Simulation summary

| Compound | Symmetry | Functional | Remark | Result |
|---|---|---|---|---|
| CaY3Te3I2 | P3m1, no. 156 | r2SCAN+rVV10 | - | intermediate-to-maximum principal plasma frequency ratio 1; fraction of incident solar radiation absorbed by a flat surface 59 %; light transmittance τ_v of a layer of thickness 200 nm under daylight illumination 3 %; −ε_1/ε_2 at 555 nm 0.27; reflectance R at λ = 555 nm 24 %; reflectance difference between polarizations at 555 nm 46 points |
| monoclinic molybdenum(IV) oxide | - | DFT-r2SCAN | - | intermediate-to-maximum principal plasma frequency ratio 0.93; fraction of incident solar radiation absorbed by a flat surface 58 %; light transmittance τ_v of a layer of thickness 200 nm under daylight illumination 2 %; −ε_1/ε_2 at 555 nm 0.00; reflectance R at λ = 555 nm 19 %; reflectance difference between polarizations at 555 nm 7 points |
| MgCuSn | Pnma | DFT-r2SCAN | - | intermediate-to-maximum principal plasma frequency ratio 0.97; fraction of incident solar radiation absorbed by a flat surface 38 %; light transmittance τ_v of a layer of thickness 10 nm under daylight illumination 35 %; −ε_1/ε_2 at 633 nm 0.00; reflectance R at λ = 633 nm 36 %; reflectance difference between polarizations at 633 nm 10 points |
| Tl3TaS2 | R3m, no. 160 | r2SCAN+rVV10 | - | intermediate-to-maximum principal plasma frequency ratio 1; fraction of incident solar radiation absorbed by a flat surface 35 %; light transmittance τ_v of a layer of thickness 10 nm under daylight illumination 50 %; −ε_1/ε_2 at 633 nm 1.02; reflectance R at λ = 633 nm 58 %; reflectance difference between polarizations at 633 nm 50 points |
| SnTaS2 | P63/mmc | r2SCAN+rVV10 | - | intermediate-to-maximum principal plasma frequency ratio 1; fraction of incident solar radiation absorbed by a flat surface 48 %; light transmittance τ_v of a layer of thickness 10 nm under daylight illumination 49 %; −ε_1/ε_2 at 633 nm 0.23; reflectance R at λ = 633 nm 51 %; reflectance difference between polarizations at 633 nm 20 points |
| Cu21OTe16 | Pm, no. 6 | DFT-r2SCAN | - | intermediate-to-maximum principal plasma frequency ratio 0.92; fraction of incident solar radiation absorbed by a flat surface 53 %; light transmittance τ_v of a layer of thickness 10 nm under daylight illumination 65 %; −ε_1/ε_2 at 633 nm 0.00; reflectance R at λ = 633 nm 24 %; reflectance difference between polarizations at 633 nm 12 points |
| LiHg2Cd4Ga | I4/mcm, no. 140 | DFT-r2SCAN | - | intermediate-to-maximum principal plasma frequency ratio 0.82; fraction of incident solar radiation absorbed by a flat surface 18 %; light transmittance τ_v of a layer of thickness 10 nm under daylight illumination 16 %; −ε_1/ε_2 at 532 nm 1.75; reflectance R at λ = 532 nm 83 %; reflectance difference between polarizations at 532 nm 1 points |
| Li2PtIn | P4/nmm, no. 129 | DFT-r2SCAN | - | intermediate-to-maximum principal plasma frequency ratio 1; fraction of incident solar radiation absorbed by a flat surface 31 %; light transmittance τ_v of a layer of thickness 10 nm under daylight illumination 33 %; −ε_1/ε_2 at 633 nm 0.72; reflectance R at λ = 633 nm 70 %; reflectance difference between polarizations at 633 nm 10 points |
| niobium monophosphide | I4_1md, no. 109 | DFT-r2SCAN | only rough, in a semimetal | intermediate-to-maximum principal plasma frequency ratio 1 |
| SrMg2Pd2 | I4/mmm, no. 139 | DFT-r2SCAN | - | intermediate-to-maximum principal plasma frequency ratio 0.89; fraction of incident solar radiation absorbed by a flat surface 32 %; light transmittance τ_v of a layer of thickness 10 nm under daylight illumination 40 %; −ε_1/ε_2 at 633 nm 1.04; reflectance R at λ = 633 nm 70 %; reflectance difference between polarizations at 633 nm 4 points |
| Ba3La2Ge2Se4 | R-3m, no. 166 | r2SCAN+rVV10 | - | intermediate-to-maximum principal plasma frequency ratio 1; fraction of incident solar radiation absorbed by a flat surface 66 %; light transmittance τ_v of a layer of thickness 200 nm under daylight illumination 1 %; −ε_1/ε_2 at 555 nm 0.00; reflectance R at λ = 555 nm 20 %; reflectance difference between polarizations at 555 nm 4 points |
| Y9Sn4Se10 | Cm | DFT-r2SCAN | - | intermediate-to-maximum principal plasma frequency ratio 0.97; fraction of incident solar radiation absorbed by a flat surface 61 %; light transmittance τ_v of a layer of thickness 200 nm under daylight illumination 1 %; −ε_1/ε_2 at 555 nm 0.00; reflectance R at λ = 555 nm 26 %; reflectance difference between polarizations at 555 nm 5 points |
| Na4Cu2GeSbS2 | I4/mmm, no. 139 | DFT-r2SCAN | - | intermediate-to-maximum principal plasma frequency ratio 1; fraction of incident solar radiation absorbed by a flat surface 49 %; light transmittance τ_v of a layer of thickness 10 nm under daylight illumination 70 %; −ε_1/ε_2 at 633 nm 0.67; reflectance R at λ = 633 nm 52 %; reflectance difference between polarizations at 633 nm 49 points |
| Ru2HfGa | Fm-3m, no. 225 | DFT-r2SCAN | - | intermediate-to-maximum principal plasma frequency ratio 1; fraction of incident solar radiation absorbed by a flat surface 49 %; light transmittance τ_v of a layer of thickness 10 nm under daylight illumination 21 %; −ε_1/ε_2 at 633 nm 0.00; reflectance R at λ = 633 nm 47 %; reflectance difference between polarizations at 633 nm 0 points |
| Pd2PtCd2In | Pmc2_1, no. 26 | DFT-r2SCAN | - | intermediate-to-maximum principal plasma frequency ratio 0.86; fraction of incident solar radiation absorbed by a flat surface 29 %; light transmittance τ_v of a layer of thickness 10 nm under daylight illumination 47 %; −ε_1/ε_2 at 800 nm 2.74; reflectance R at λ = 800 nm 85 %; reflectance difference between polarizations at 800 nm 10 points |
| Cu64O | Amm2 | DFT-r2SCAN | - | intermediate-to-maximum principal plasma frequency ratio 0.99; fraction of incident solar radiation absorbed by a flat surface 21 %; light transmittance τ_v of a layer of thickness 10 nm under daylight illumination 37 %; −ε_1/ε_2 at 633 nm 1.10; reflectance R at λ = 633 nm 70 %; reflectance difference between polarizations at 633 nm 0 points |
| Ti3Cu2O | P4_132, no. 213 | DFT-r2SCAN | - | intermediate-to-maximum principal plasma frequency ratio 0.99; fraction of incident solar radiation absorbed by a flat surface 42 %; light transmittance τ_v of a layer of thickness 10 nm under daylight illumination 25 %; −ε_1/ε_2 at 633 nm 0.01; reflectance R at λ = 633 nm 53 %; reflectance difference between polarizations at 633 nm 2 points |
| CrB-type YGe | Cmcm | DFT-r2SCAN | - | intermediate-to-maximum principal plasma frequency ratio 0.53; fraction of incident solar radiation absorbed by a flat surface 52 %; light transmittance τ_v of a layer of thickness 10 nm under daylight illumination 31 %; −ε_1/ε_2 at 633 nm 0.00; reflectance R at λ = 633 nm 39 %; reflectance difference between polarizations at 633 nm 2 points |
| TiRuIr6 | Fm-3m, no. 225 | DFT-r2SCAN | - | intermediate-to-maximum principal plasma frequency ratio 1; fraction of incident solar radiation absorbed by a flat surface 28 %; light transmittance τ_v of a layer of thickness 10 nm under daylight illumination 9 %; −ε_1/ε_2 at 633 nm 0.13; reflectance R at λ = 633 nm 67 %; reflectance difference between polarizations at 633 nm 0 points |
| Ni2SbTe2 | P6_3/mmc, no. 194 | DFT-r2SCAN | - | intermediate-to-maximum principal plasma frequency ratio 1; fraction of incident solar radiation absorbed by a flat surface 44 %; light transmittance τ_v of a layer of thickness 10 nm under daylight illumination 22 %; −ε_1/ε_2 at 633 nm 0.00; reflectance R at λ = 633 nm 56 %; reflectance difference between polarizations at 633 nm 14 points |
| Li3NiS8 | R-3, no. 148 | DFT-r2SCAN | - | intermediate-to-maximum principal plasma frequency ratio 1; fraction of incident solar radiation absorbed by a flat surface 63 %; light transmittance τ_v of a layer of thickness 10 nm under daylight illumination 70 %; −ε_1/ε_2 at 633 nm 0.21; reflectance R at λ = 633 nm 36 %; reflectance difference between polarizations at 633 nm 2 points |
| Pt3S2 | R-3m, no. 166 | r2SCAN+rVV10 | - | intermediate-to-maximum principal plasma frequency ratio 1; fraction of incident solar radiation absorbed by a flat surface 45 %; light transmittance τ_v of a layer of thickness 10 nm under daylight illumination 45 %; −ε_1/ε_2 at 633 nm 0.61; reflectance R at λ = 633 nm 55 %; reflectance difference between polarizations at 633 nm 45 points |
| CsCl-type VTc | - | DFT-r2SCAN | - | intermediate-to-maximum principal plasma frequency ratio 1; fraction of incident solar radiation absorbed by a flat surface 36 %; light transmittance τ_v of a layer of thickness 10 nm under daylight illumination 12 %; −ε_1/ε_2 at 633 nm 0.00; reflectance R at λ = 633 nm 56 %; reflectance difference between polarizations at 633 nm 0 points |
| YCu | Pm-3m | r2SCAN+rVV10 | - | intermediate-to-maximum principal plasma frequency ratio 1; fraction of incident solar radiation absorbed by a flat surface 38 %; light transmittance τ_v of a layer of thickness 10 nm under daylight illumination 52 % |